With PBEsol at r2SCAN's lattice, we obtain for C incorporated on the Al sublattice (C_Al) in alpha-Al2O3 (charge +3, C1 but nearly C3 symmetry, local vibrational mode: the 2nd highest of 3) (remark: its lab check passed, but had no case like this) a harmonic vibrational frequency of 1380 1/cm. With rev-vdW-DF2, we obtain for the band of the bend of CH bonded to three Si (2 modes per cell) at the reacting site before the step H* + H* → H2(g) (at an atom of a step's edge and the lower terrace's nearest (C-H and Si-H); with very narrow terraces) on H-passivated 4H-SiC(0001) with single-bilayer steps (supercell cross-section 2.6 nm²) an intensity-weighted mean harmonic frequency of 947 1/cm. With PBEsol at r2SCAN's lattice, we obtain for Ge on Si's site next to N on Si's site in diamond cubic Si (Fd-3m) (charge 0, C3v symmetry, local vibrational mode: the only one, 2-fold degenerate) a vibrational wavenumber in the harmonic approximation using a cell with 64 sites and a single k point of 634 1/cm. Calculations on the band of the torsion of OH bonded to Mo (one mode per cell) at the reacting site after the step O-MoCl4* + H2O + H2O → O-MoCl3(OH)* + HCl + H2O (earlier: MoCl5 binds at O-H and loses Cl as HCl) on alpha-cristobalite SiO2 (101) surface carrying 4.9 × 10¹⁴ single silanols/cm² (supercell cross-section 1.6 nm²) with PBEsol (remark: such values missed their lab check in r2SCAN+rVV10; the product may have lower forms) yield a harmonic frequency of 549 1/cm. With r2SCAN+rVV10, we obtain for the band of the bend of OH bonded to two Hf (the 3rd highest in wavenumber of 5 such; 3 modes per cell) on amorphous HfO2 surface carrying 6.7 × 10¹⁴ OH/cm² (supercell cross-section 1.2 nm²) (remark: such values missed their lab check in r2SCAN+rVV10; one small patch, and a learned potential made the glass) an intensity-weighted mean harmonic frequency of 801 1/cm and a harmonic frequency with H replaced by D of 604 1/cm. Calculations on gaseous P(NH2) (name: amidophosphorus) with ωB97X-D3(BJ) (remark: a ground state's spin is unsure) yield a harm. freq. (mode 1/6, ascending) of 316 1/cm, a harm. freq. (mode 2/6, ascending) of 839 1/cm, a harm. freq. (mode 3/6, ascending) of 876 1/cm, a harm. freq. (mode 4/6, ascending) of 1582 1/cm, a harm. freq. (mode 5/6, ascending) of 3580 1/cm and a harm. freq. (mode 6/6, ascending) of 3680 1/cm. Calculations on gaseous GeH2Br (name: bromogermyl radical) with ωB97X-D3(BJ) yield a harm. freq. (mode 1/6, ascending) of 319 1/cm, a harm. freq. (mode 2/6, ascending) of 581 1/cm, a harm. freq. (mode 3/6, ascending) of 659 1/cm, a harm. freq. (mode 4/6, ascending) of 846 1/cm, a harm. freq. (mode 5/6, ascending) of 2113 1/cm and a harm. freq. (mode 6/6, ascending) of 2151 1/cm. With PBEsol at r2SCAN's lattice, we obtain for the complex formed by C incorporated on the O sublattice and a Ga interstitial (C_O–Ga_i) in β-Ga2O3 (charge +1, at a 3-fold site of O and a 4-fold site of Ga, C1 but nearly Cs symmetry, local vibrational mode: the only one) (remark: its lab check passed, but had no case like this) a harmonic vibrational frequency of 907 1/cm. With RPBE at r2SCAN's lattice, we obtain for a N interstitial (N_i) in hafnium zirconium oxide (HfZrO4) (#7) (polar orthorhombic phase, Hf and Zr in alternate (001) planes, charge 0, at a 3-fold site of O, C1 symmetry, local vibrational mode: the only one, mainly a stretch of O-N) (remark: its lab check passed, but had no case like this) a harmonic vibrational frequency of 1113 1/cm. With PBEsol, we obtain for the band of the antisymmetric Si-N stretch of NH bonded to two Si (one mode per cell) at the reacting site after the step N-H* + Si(nPr)Cl3 → N-Si(nPr)Cl2* + HCl on β-Si3N4(0001) with surface densities of 6.0 nm⁻² for NH2 and 6.0 nm⁻² for NH (supercell cross-section 1.5 nm²) (remark: such values missed their lab check in r2SCAN+rVV10; the product may have lower forms) a harmonic frequency of 992 1/cm. With ωB97X-D3(BJ), we obtain for gaseous NiO2 (name: nickel dioxide) (remark: a ground state's spin is unsure) a harm. freq. (mode 1/4, ascending) of 115 1/cm, a harm. freq. (mode 2/4, ascending) of 225 1/cm, a harm. freq. (mode 3/4, ascending) of 610 1/cm and a harm. freq. (mode 4/4, ascending) of 631 1/cm. Calculations on the complex formed by a H interstitial and an O interstitial (H_i–O_i) in indium gallium zinc oxide (InGaZnO4) (#10) (Ga and Zn ordered in rows, charge -1, C1 but nearly Cs symmetry, local vibrational mode: the highest of 4 found about its light atoms, mainly a stretch of O-H) with PBEsol at r2SCAN's lattice (remark: the defect has a further local mode, which wasn't calculated) yield a harmonic vibrational frequency of 3592 1/cm. With ωB97X-D3(BJ), we obtain for gaseous OsF2 (name: osmium difluoride) a harm. freq. (mode 1/4, ascending) of 151 1/cm, a harm. freq. (mode 2/4, ascending) of 152 1/cm, a harm. freq. (mode 3/4, ascending) of 656 1/cm and a harm. freq. (mode 4/4, ascending) of 662 1/cm. With PBEsol at r2SCAN's lattice, we obtain for Si incorporated on the Y sublattice (Si_Y) in cubic Y2O3 (#206) (charge +1, C2 symmetry, local vibrational mode: the 2nd highest of 4) (remark: its lab check passed, but had no case like this) a harmonic vibrational frequency of 736 1/cm. With ωB97X-D3(BJ), we obtain for gaseous BClBr2 (name: dibromochloroborane) a harm. freq. (mode 1/6, ascending) of 167 1/cm, a harm. freq. (mode 2/6, ascending) of 198 1/cm, a harm. freq. (mode 3/6, ascending) of 356 1/cm, a harm. freq. (mode 4/6, ascending) of 413 1/cm, a harm. freq. (mode 5/6, ascending) of 863 1/cm and a harm. freq. (mode 6/6, ascending) of 954 1/cm. Calculations on the complex formed by a H interstitial and a H interstitial (H_i–H_i) in zinc-blende SiGe (#216) (an ordered alloy, charge 0, C2v symmetry, local vibrational mode: the 2nd highest of 4, mainly a rattling of the whole H2 molecule) with HSE06 at r2SCAN's lattice yield a vibrational wavenumber in the harmonic approximation using a cell with 64 sites and a single k point of 735 1/cm. Calculations on gaseous Ga(NH2) (name: amidogallium) with ωB97X-D3(BJ) yield a harm. freq. (mode 1/6, ascending) of 328 1/cm, a harm. freq. (mode 2/6, ascending) of 490 1/cm, a harm. freq. (mode 3/6, ascending) of 624 1/cm, a harm. freq. (mode 4/6, ascending) of 1553 1/cm, a harm. freq. (mode 5/6, ascending) of 3564 1/cm and a harm. freq. (mode 6/6, ascending) of 3662 1/cm. Calculations on the complex formed by B incorporated on the Ga sublattice and Zn incorporated on the Ga sublattice (B_Ga–Zn_Ga) in gallium nitride (GaN) (charge -1, C1 symmetry, local vibrational mode: the 6th highest of 8, in a phonon gap) with r2SCAN (remark: its lab check passed, but had no case like this) yield a harmonic vibrational frequency of 466 1/cm and a mode wavenumber in the harmonic approximation (defect B as B-10 rather than B-11) of 470 1/cm. Calculations on the band of the antisymmetric N-H stretch of NH2 bonded to Al and Hf (one mode per cell) at the reacting site after the step N-H* + HfCl4 → N-HfCl3* + HCl on AlN(10-10), with one NH2 on each top Al and one H on each top N (0.9 nm² cell) with HSE06-D3(BJ) (remark: the product may have lower forms) yield a harmonic frequency of 3535 1/cm. Calculations on a H interstitial (H_i) in rhombohedral perovskite LaAlO3 (charge +1, C1 symmetry, local vibrational mode: the 3rd highest of 3, a bend or wag of H across its bond to O) with r2SCAN yield a harmonic vibrational frequency of 1022 1/cm. Calculations on gaseous CaF2 (name: calcium difluoride) with ωB97X-D3(BJ) yield a harm. freq. (mode 1/3, ascending) of 61 1/cm, a harm. freq. (mode 2/3, ascending) of 502 1/cm and a harm. freq. (mode 3/3, ascending) of 594 1/cm. With rev-vdW-DF2, we obtain for the band of the symmetric Ru-O stretch of O bonded to three Ru (mixed with the motion of the slab's own bonds; 4 modes per cell) on Ru(0001), with a quarter layer of O in hcp hollows (2×2) (supercell cross-section 1.0 nm²) (remark: such values missed their lab check in r2SCAN+rVV10) an intensity-weighted mean harmonic frequency of 522 1/cm. With ωB97X-D3(BJ), we obtain for gaseous [(LiF)2]⁺ (doublet, cation of: lithium fluoride dimer) a harm. freq. (mode 1/6, ascending) of 156 1/cm, a harm. freq. (mode 2/6, ascending) of 270 1/cm, a harm. freq. (mode 3/6, ascending) of 351 1/cm, a harm. freq. (mode 4/6, ascending) of 448 1/cm, a harm. freq. (mode 5/6, ascending) of 530 1/cm and a harm. freq. (mode 6/6, ascending) of 573 1/cm. Calculations on interstitial H in BN (F-43m) (charge +1, Cs symmetry, local vibrational mode: the highest of 2, mainly a stretch of N-H) with HSE06 at r2SCAN's lattice (remark: rough, as the stretch pulls hard on its neighbours) yield a harmonic vibrational frequency of 3542 1/cm. Calculations on a gain peak (mostly the symmetric C-H stretch of CH3 bonded to Si) in the infrared difference spectrum (after less before, reacting groups only, field normal to the surface, 20 cm-1 line width) of the step O-H* + SiMe3(NMe2) → O-SiMe3* + HNMe2 on hydroxylated MgO(111), with 13.1 bridging OH per nm² (0.9 nm² cell) with r2SCAN+rVV10 (remark: such values missed their lab check in r2SCAN+rVV10; the product may have lower forms) yield a harmonic frequency of 2996 1/cm. Calculations on B incorporated on the Si sublattice (B_Si) in hafnon (HfSiO4) (charge -1, D2d symmetry, local vibrational mode: the 3rd highest of 3, mostly of atoms other than the defect's B, in a phonon gap) with PBEsol at r2SCAN's lattice (remark: its lab check passed, but had no case like this) yield a harmonic vibrational frequency of 736 1/cm. Calculations on the band of the umbrella of SiH3 bonded to Ge (one mode per cell) at the reacting site before the step SiH3* → SiH* + H2(g) (at two bonded surface atoms (Ge-SiH3 and Ge-H)) on otherwise H-terminated Ge(110) (supercell cross-section 1.4 nm²) with PBEsol yield a harmonic frequency of 801 1/cm. With ωB97X-D3(BJ), we obtain for gaseous ReO3 (name: rhenium trioxide) a harm. freq. (mode 1/6, ascending) of 175 1/cm, a harm. freq. (mode 2/6, ascending) of 328 1/cm, a harm. freq. (mode 3/6, ascending) of 330 1/cm, a harm. freq. (mode 4/6, ascending) of 1032 1/cm, a harm. freq. (mode 5/6, ascending) of 1033 1/cm and a harm. freq. (mode 6/6, ascending) of 1087 1/cm.